Computed values

compound; symmetry; theory; result
Pd2Pt8Ge; C2/m; r2SCAN; "Pd 4d orbital occupancy per atom 9.3; band center ε_4d − EF of occupied Pd states -2.73 eV; Pt 5d orbital occupancy per atom 9.0; band center ε_5d − EF of occupied Pt states -3.40 eV; Ge 4s orbital occupancy per atom 1.5; band center ε_4s − EF of occupied Ge states -9.75 eV"
TaMnFeSn; F-43m; r2SCAN; N(EF) with SOC 0.38 per eV per atom
MgZnCo4S8; F-43m; r2SCAN; "conduction-band density-of-states effective mass 3.5 m_e; Nc at room temperature 1.6e+20 per cm³; CB1–CB2 separation 0.00 eV; effective mass of holes 3.0 m_e; effective hole mass for density of states calculations 15 m_e; effective density of states in the valence band at room temperature 1.4e+21 per cm³"
TiRh6Al; P4/mmm; r2SCAN; "magnitude of e²qQ/h at the Al site 0.587 MHz; max. NQR freq. (Al) 0.176 MHz"